| Formula | Symmetry | System | Functional | Remark | Result |
|---|---|---|---|---|---|
| LaAuS<sub>2</sub> (001) | Pmma | 17.3 Å thick film | DFT-HSE06 | - | mean nearest-neighbor separation 2.575 Å; slab thickness between the outermost nuclei 15.80 Å; minimum atomic pair distance r<sub>min</sub> 2.335 Å |
| Ti<sub>4</sub>SnBiN<sub>2</sub> (11-20) | P-6m2 | 4.8 Å thick film | DFT-r2SCAN | - | mean nearest-neighbor separation 2.218 Å; slab thickness between the outermost nuclei 4.403 Å; minimum atomic pair distance r<sub>min</sub> 1.966 Å |
| UPdSn (10-10) | P6<sub>3</sub>/mmc | 8.5 Å thick film | DFT-PBEsol | - | mean nearest-neighbor separation 2.782 Å; slab thickness between the outermost nuclei 7.150 Å; minimum atomic pair distance r<sub>min</sub> 2.697 Å |
| PtPb<sub>2</sub> (100) | I4/mcm | 10.5 Å thick film | DFT-r2SCAN | - | mean nearest-neighbor separation 2.820 Å; slab thickness between the outermost nuclei 9.402 Å; minimum atomic pair distance r<sub>min</sub> 2.748 Å |
| Cs<sub>2</sub>OsO<sub>2</sub>Cl<sub>4</sub> (100) | I4/mmm | 10.8 Å thick film | DFT-HSE06 | - | mean nearest-neighbor separation 2.409 Å; slab thickness between the outermost nuclei 10.48 Å; minimum atomic pair distance r<sub>min</sub> 1.720 Å |
| L12 AgCu<sub>3</sub> (111) | - | 4.3 Å thick film | DFT-r2SCAN | - | mean nearest-neighbor separation 2.530 Å; slab thickness between the outermost nuclei 2.585 Å; minimum atomic pair distance r<sub>min</sub> 2.488 Å |
| V<sub>3</sub>Rh<sub>2</sub> (110) | I4/mmm | 8.3 Å thick film | DFT-r2SCAN | - | mean nearest-neighbor separation 2.449 Å; slab thickness between the outermost nuclei 6.281 Å; minimum atomic pair distance r<sub>min</sub> 2.379 Å |
| BaNi2Ge | P63/mmc | (10-10) surface, 3.6 Å film | DFT-r2SCAN | - | mean nearest-neighbor separation 2.500 Å; slab thickness between the outermost nuclei 2.213 Å; minimum atomic pair distance r<sub>min</sub> 2.294 Å |
| RhAs | - | (100) thin film, ~11 Å thick, outermost As replaced by P | DFT-PBEsol | - | mean nearest-neighbor separation 2.375 Å; thickness excluding van der Waals radii 10.11 Å; first-neighbor distance from a substitutional site to the film's host atoms 2.304 Å |
| CaScZnGa | - | (110) thin film, ~7 Å thick, outermost Ca replaced by Mg | DFT-PBEsol | - | mean nearest-neighbor separation 2.878 Å; thickness excluding van der Waals radii 4.853 Å; first-neighbor distance from a substitutional site to the film's host atoms 2.840 Å |
| Ga2Al3As3Sb2 | Imm2 | (100) surface, 4.1 Å film | DFT-HSE06 | - | mean nearest-neighbor separation 2.465 Å; slab thickness between the outermost nuclei 3.572 Å; minimum atomic pair distance r<sub>min</sub> 2.387 Å |
| Ti<sub>5</sub>Ru<sub>6</sub>As | - | (001) thin film, ≈13-Å-thick layer with the outermost Ti substituted by Hf, indices in the ordered crystal's lattice basis | DFT-PBEsol | - | mean nearest-neighbor separation 2.569 Å; thickness excluding van der Waals radii 11.35 Å; first-neighbor distance from a substitutional site to the film's host atoms 2.649 Å |
| RuO<sub>2</sub> (100) | P4<sub>2</sub>/mnm | 8.9 Å thick film | DFT-PBEsol | - | mean nearest-neighbor separation 1.911 Å; slab thickness between the outermost nuclei 8.635 Å; minimum atomic pair distance r<sub>min</sub> 1.890 Å |
| YMoO3 | Pnma | (100) surface, 11.8 Å film | DFT-r2SCAN | not the ground state | mean nearest-neighbor separation 2.091 Å; slab thickness between the outermost nuclei 10.38 Å; minimum atomic pair distance r<sub>min</sub> 1.978 Å |
| Sc3SiSe2 | Immm | (010) surface, 10.8 Å film | DFT-r2SCAN | - | mean nearest-neighbor separation 2.653 Å; slab thickness between the outermost nuclei 8.450 Å; minimum atomic pair distance r<sub>min</sub> 2.551 Å |
| IrCoGe2 | P4/mmm | (110) surface, 4.1 Å film | DFT-PBEsol | - | mean nearest-neighbor separation 2.506 Å; slab thickness between the outermost nuclei 2.296 Å; minimum atomic pair distance r<sub>min</sub> 2.481 Å |
| BaCuBi (110) | I4<sub>1</sub>md | 10.0 Å thick film | DFT-r2SCAN | - | mean nearest-neighbor separation 2.867 Å; slab thickness between the outermost nuclei 8.638 Å; minimum atomic pair distance r<sub>min</sub> 2.577 Å |
| SrNi2In2 | C2/m | (110) surface, 11.4 Å film | DFT-r2SCAN | - | mean nearest-neighbor separation 2.571 Å; slab thickness between the outermost nuclei 10.20 Å; minimum atomic pair distance r<sub>min</sub> 2.325 Å |
| Y<sub>4</sub>HfN<sub>5</sub> (110) | I4/m | 5.3 Å thick film | DFT-r2SCAN | - | mean nearest-neighbor separation 2.221 Å; slab thickness between the outermost nuclei 4.081 Å; minimum atomic pair distance r<sub>min</sub> 2.130 Å |
| BaAuGe (11-20) | P-6m2 | 4.4 Å thick film | DFT-r2SCAN | - | mean nearest-neighbor separation 2.752 Å; slab thickness between the outermost nuclei 2.790 Å; minimum atomic pair distance r<sub>min</sub> 2.472 Å |
| TlNiGaF6 | P312 | (11-20) surface, 10.4 Å film | DFT-HSE06 | - | mean nearest-neighbor separation 1.960 Å; slab thickness between the outermost nuclei 10.19 Å; minimum atomic pair distance r<sub>min</sub> 1.772 Å |
| Zr<sub>2</sub>SSe<sub>3</sub> | Pmn2<sub>1</sub> | ultrathin sheet, N = 4 layers | HSE06+D3 | - | mean nearest-neighbor separation 2.618 Å; thickness excluding van der Waals radii 21.95 Å; average spacing between adjacent layers 6.260 Å |
| Ga2SbS4 | I4/m | (100) surface, 14.4 Å film | DFT-r2SCAN | - | mean nearest-neighbor separation 2.319 Å; slab thickness between the outermost nuclei 13.59 Å; minimum atomic pair distance r<sub>min</sub> 2.234 Å |
| NiHfAs2 | Pnma | (001) surface, 6.5 Å film | DFT-r2SCAN | - | mean nearest-neighbor separation 2.447 Å; slab thickness between the outermost nuclei 5.487 Å; minimum atomic pair distance r<sub>min</sub> 2.350 Å |